Computed values

At the PET-OMat-S (machine-learned potential) level, AsAl3N2P2 (P3m1) shows an elastic constant C11 of 158.1 GPa, an elastic constant C12 of 61.85 GPa, an elastic constant C13 of 25.93 GPa, an elastic constant C33 of 54.59 GPa and an elastic constant C44 of -9.75 GPa.
At the DFT (r2SCAN) level, SnSi7C8 (R3m) (+1% biaxial strain in the (0001) plane) shows a lattice constant a of 3.171 Å, a lattice constant c of 61.75 Å, a density of 3.812 g/cm³, a mean distance to the nearest neighbour of 1.896 Å, a shortest distance from C to its first shell of neighbours of 1.841 Å and a longest distance from C to its first shell of neighbours of 2.049 Å.
According to RS-DDH, SrMgBi4O8 (Cm, #8) has a calculated band gap of 3.5 eV.
At the DFT (r2SCAN) level, CdPb4S4Se (R3m, #160) (+0.75% uniaxial strain along [11-20]) shows a hole mass (harmonic mean over directions) of 0.250 m_e, an energy relative to the unstrained cell of 0.231 meV/atom and a uniaxial stress, positive in tension of 0.423 GPa.
At the hybrid DFT (HSE06) level, LaBi2O4Cl (P4/mmm, #123) (+1% biaxial strain in the (001) plane, other dimensions held) shows an onset of strong absorption (10 per μm) of 4.067 eV, a reflectance at 589 nm of 15.53 %, a refractive index at 589 nm of 2.301, an extinction coefficient at 589 nm of 0.000, a refractive index at 193 nm of 2.753 and an extinction coefficient at 193 nm of 1.287.
According to r2SCAN+D3(BJ)-ATM, LiCa2RuO6 (I4/m) has a density of states within about 0.2 eV of the Fermi level of 0.317 states/eV per atom, a spin polarisation near the Fermi level of 98.44 % and a largest spin moment on one atom of 0.627 μB.
At the hybrid DFT (HSE06) level, Mn2Au4Zn3 (C2/m, #12) shows a formation energy of -0.3 eV per atom.
At the SevenNet-0 (machine-learned potential) level, Pb2SnS3 (Amm2) shows a volume of 27 Å³ per atom.
At the DFT (PBEsol) level, RbCaLuF6 (P-6) shows a density of 5.703 g/cm³, a mean distance to the nearest neighbour of 2.333 Å, a lattice constant a of 6.373 Å, a lattice constant c of 3.431 Å and a mean distance from the Rb site to its 6 nearest neighbours of 2.745 Å.
According to rev-vdW-DF2, MgSn3O4 (P4mm, #99) has a volume of 18 Å³ per atom.
According to DFT (LDA), Cu2CdGeTe4 (I-42m) has a volume of 27 Å³ per atom.
According to DFT (r2SCAN), Ta6W (C2/m, #12) has a lattice constant a of 10.42 Å, a lattice constant b of 3.267 Å, a lattice constant c of 7.383 Å, a density of 16.95 g/cm³, a mean distance to the nearest neighbour of 2.801 Å and a β of the conventional cell of 98.21 °.
At the MGGAC level, Ag4CuCl5 (R3m, #160) shows a mean electron effective mass of 0.35 electron masses.
At the rVV10 level, CBrAs (R3m) (-0.5% biaxial strain in the (0001) plane) shows a mean electron effective mass of 0.95 electron masses.
At the vdW-DF-cx level, Ta2WN3 (P3, #143) (-4.5% biaxial strain in the (0001) plane) shows a density of states within about 0.4 eV of the Fermi level of 0.387 states/eV per atom.
At the r2SCAN+rVV10 level, V5AlC2 (Immm, #71) (remark: doubtful: it includes the strain energy of another functional's geometry) shows a formation energy of -0.5 eV per atom.
According to DFT (r2SCAN), CoPt7 (Fm-3m, #225) has a spin polarisation near the Fermi level of -15.12 %, a shear modulus (Hill average) of 78.64 GPa, a Young's modulus (Hill average) of 214.1 GPa, an elastic constant C11 of 332.5 GPa, an elastic constant C12 of 219.2 GPa and an elastic constant C44 of 97.96 GPa.
At the MACE-MPA-0 (machine-learned potential) level, Mn3Pt2Fe3 (R-3m, #166) (remark: not the ground state) shows a shear modulus (Hill average) of 33.94 GPa, a Young's modulus (Hill average) of 95.36 GPa, an elastic constant C11 of 273.4 GPa, an elastic constant C12 of 130.1 GPa, an elastic constant C13 of 91.96 GPa and an elastic constant C33 of 329.0 GPa.
At the DFT (r2SCAN) level, LaNiSb (P63/mmc) (+1.2% biaxial strain in the (10-10) plane) shows a volume of 24 Å³ per atom.
At the DFT (PBEsol) level, U2CoPtGe (Pmc21, #26) shows a formation energy of -0.3 eV per atom.
At the HSEsol level, calcite-type YbBO3 shows an onset of strong absorption (10 per μm) of 8.186 eV, a reflectance at 589 nm of 7.292 %, a refractive index at 589 nm of 1.740, an extinction coefficient at 589 nm of 0.000, a refractive index at 193 nm of 1.950 and an extinction coefficient at 193 nm of 0.000. As measured, YbBO3 (phase not stated) has a refractive index of 1.812 (at 589 nm, middle principal value).
According to DFT (PBEsol), Zr2Mo2CN3 (Imm2, #44) (-0.5% uniaxial strain along [010]) has a volume of 11 Å³ per atom.
At the MACE-MPA-0 (machine-learned potential) level, RhPd7 (Fm-3m, #225) shows a formation energy of 0.0 eV per atom.
At the optB88-vdW level, Nb3B4 (Immm) shows a density of states within about 0.2 eV of the Fermi level of 0.299 states/eV per atom.
At the DFT (r2SCAN) level, Sc2Sn2O7 (Fd-3m) shows a mean electron effective mass of 0.41 electron masses.
According to DFT (r2SCAN), LaRuPb (P4/nmm) has a density of states within about 0.2 eV of the Fermi level of 0.963 states/eV per atom.
At the DFT (r2SCAN) level, TaNbO5 (Cm, #8) (+4.5% shear strain between [001] and [010]) (remark: doubtful: it relaxed to a cell whose proportions differ from the given one's by over 8%) shows an energy relative to the unstrained cell of 2.351 meV/atom and a shear stress of 0.949 GPa.
According to DFT (r2SCAN), Sc4PtPd2Zn (R-3m, #166) has a formation energy of -0.9 eV per atom.
At the HSE12 level, Ag8Fe (I4/mmm, #139) (remark: not the ground state) shows a density of states within about 0.2 eV of the Fermi level of 0.268 states/eV per atom, a spin polarisation near the Fermi level of -9.05 % and a largest spin moment on one atom of 3.798 μB.
According to WC, Hg2Li2SrP2 (R-3m, #166) has a density of states within about 0.2 eV of the Fermi level of 0.562 states/eV per atom.
At the SevenNet-0 (machine-learned potential) level, Mo12Al3Ir (Fm-3, #202) shows a shear modulus (Hill average) of 79.56 GPa, a Young's modulus (Hill average) of 214.4 GPa, an elastic constant C11 of 381.1 GPa, an elastic constant C12 of 161.8 GPa, an elastic constant C44 of 64.03 GPa and a Poisson's ratio (Hill average) of 0.348.
According to DFT (PBEsol), Fe7Pt2Co5 (P4/mmm) (at 3 GPa) has a net magnetic moment of 2.0 μB per atom.